DFT results

r²SCAN run on Zn2TaN3 [Cmc21] (remark: no self-trapped carrier was found) finished: hole self-trapping energy = 0.00 eV
r²SCAN run on ScGa₃O₆ [Cm, no. 8] finished: hole self-trapping energy = 0.69 eV, ε_STH − ε_VBM = 1.83 eV